Calculated properties

Formula	System	Theory	Remark	Binding energy to the surface (negative if bound) [eV]
NH<sub>3</sub> on Rh(211) in the presence of preadsorbed EtCp (1.7 ligands/nm²)	lateral cell area: 1.78 nm²	rev-vdW-DF2	this method missed its lab check on clean surfaces	-0.98
H<sub>2</sub> on Ru(10-15) + 2.4 Me-amd/nm² precoverage	1.69 nm² cell, Me-amd: N,N'-dimethylacetamidinate	rev-vdW-DF2	this method missed its lab check on clean surfaces; an adsorbed state may be short-lived; it may split as it lands	-0.43
Ir(CH2CHCH2)(CO)3 adsorbed on Ir(211) precovered with 2.2 CH2CHCH2 per nm²	1.82 nm² cell	rev-vdW-DF2	this method missed its lab check on clean surfaces; it may split as it lands	-3.41
atomic I adsorbed on Si-terminated CoSi2(111) precovered with 4.0 (Cp) per nm²	lateral cell area: 1.49 nm²	rev-vdW-DF2	this method missed its lab check on clean surfaces; the layer rearranges into a higher form than its reference, and a lower one may exist; the layer has a lower arrangement that the search missed	-2.10
adsorbed NO on Mo(110) (cyclopentadienyl precoverage 2.3 nm⁻²)	lateral cell area: 1.75 nm²	r2SCAN+rVV10//rev-vdW-DF2	the same calculation in rev-vdW-DF2 missed its lab check on clean surfaces	-4.13